DFT results

CaY2S2F4 (I4/mmm) / r²SCAN / E_f: -3.65 eV per atom
Ag2AsKSe4 (No. 121) / r2SCAN+rVV10 / E_f: -0.40 eV per atom
Fe2VAl (Fm-3m) / r2SCAN+rVV10 / E_f: -0.28 eV per atom
Pt3Bi2S2 (I213) / r2SCANh / E_f: -0.41 eV per atom